* α-quartz-type aluminium phosphate: r2SCAN density 2.62 g/cm³, energy above competing phases -81 meV/atom, cohesive energy 5.90 eV/atom; vs experimental value: density = 2.62 g/cm³ (berlinite, calculated from X-ray cell)